crystal	space group	method	remark	result
C24H24MnN6O8S2	#2	HSE06	-	computed smallest direct gap 2.49 eV
Mg2HgZn2Se5	#119	GW (G0W0 from r2SCAN)	-	computed smallest direct gap 2.23 eV; quasiparticle residue at the top of the valence band 0.77; spectral weight of the quasiparticle peak at the CBM 0.80; computed Eg (with SOC) 2.14 eV; computed Eg^dir (with SOC) 2.14 eV
SrAg2RuCl8	#2	HSE06	-	computed smallest direct gap 1.19 eV
K2PmDyS4	#10	HSE06	4f levels left out	computed smallest direct gap 3.14 eV
KBeGaBr4	#11	HSE06	-	computed smallest direct gap 4.87 eV; computed Eg (with SOC) 4.60 eV
CaNb2O4	#57	GW (G0W0 from r2SCAN)	-	computed smallest direct gap 2.38 eV; quasiparticle residue at the top of the valence band 0.76; spectral weight of the quasiparticle peak at the CBM 0.77; computed Eg (with SOC) 2.09 eV; computed Eg^dir (with SOC) 2.35 eV
KGeSb	#160	HSE06	-	computed smallest direct gap 0.91 eV; computed Eg (with SOC) 0.75 eV; computed Eg^dir (with SOC) 0.83 eV
SrBiRuO6	P-31c	r²SCAN	-	computed smallest direct gap 1.01 eV; computed Eg (with SOC) 0.84 eV
Ag2CuFeF7	#15	HSE06	-	computed smallest direct gap 3.11 eV
Ra4AmO5	#79	HSE06	-	computed smallest direct gap 0.63 eV
RbPaCl6	#166	HSE06	-	computed smallest direct gap 3.97 eV; computed Eg (with SOC) 3.76 eV; computed Eg^dir (with SOC) 3.76 eV
CsKPdS2	#44	HSE06	-	computed smallest direct gap 2.78 eV; computed Eg (with SOC) 2.15 eV
NaSr2UF8	#139	HSE06	-	computed smallest direct gap 2.40 eV
C8H4CuN2O4	#62	HSE06	-	computed smallest direct gap 2.26 eV
MoO2(OH)2·H2O	#7	HSE06	-	computed smallest direct gap 4.00 eV; computed Eg (with SOC) 3.92 eV
C4H8Br2CdO4Pb2	P-1	HSE06	-	computed smallest direct gap 4.42 eV; computed Eg (with SOC) 4.08 eV; computed Eg^dir (with SOC) 4.18 eV
Cs2TcBr6	#225	HSE06	-	computed smallest direct gap 2.73 eV
PSeCl	#12	HSE06	-	computed smallest direct gap 2.72 eV; computed Eg (with SOC) 2.63 eV
TaNiGa	#216	HSE06	-	computed smallest direct gap 0.46 eV; computed Eg (with SOC) 0.28 eV; computed Eg^dir (with SOC) 0.28 eV
Tl2VBr5Cl	#107	HSE06	-	computed smallest direct gap 1.57 eV; computed Eg (with SOC) 1.52 eV
LaAuTe2	#57	HSE06	-	computed smallest direct gap 1.32 eV; computed Eg (with SOC) 1.01 eV; computed Eg^dir (with SOC) 1.12 eV
RbCdBe2F8	#12	HSE06	-	computed smallest direct gap 2.85 eV
Co2(OH)3Cl	C2/m	HSE06	-	computed smallest direct gap 4.33 eV
C13H8Cl2O	#15	HSE06	-	computed smallest direct gap 3.77 eV; computed Eg (with SOC) 3.74 eV
K3CeU2S6	C2/m	HSE06	-	computed smallest direct gap 0.79 eV
AlCrMoO6	#102	HSE06	-	computed smallest direct gap 2.32 eV
K2AgNiBr6	#87	HSE06	-	computed smallest direct gap 0.52 eV
LuAgSe2	#19	HSE06	-	computed smallest direct gap 2.08 eV; computed Eg (with SOC) 2.07 eV
Hf2TiO6	#136	GW (G0W0 from r2SCAN)	-	computed smallest direct gap 4.65 eV; quasiparticle residue at the top of the valence band 0.75; spectral weight of the quasiparticle peak at the CBM 0.74; computed Eg (with SOC) 4.63 eV; computed Eg^dir (with SOC) 4.65 eV
cuspidine-type Pr4Ga2O9	-	r²SCAN	4f levels left out	computed smallest direct gap 4.13 eV
Cd2Sn2SbP3	C2	HSE06	-	computed smallest direct gap 0.81 eV; computed Eg (with SOC) 0.74 eV; computed Eg^dir (with SOC) 0.74 eV
Na2Cu7O2(SeO3)4Cl4	#2	HSE06	-	computed smallest direct gap 3.21 eV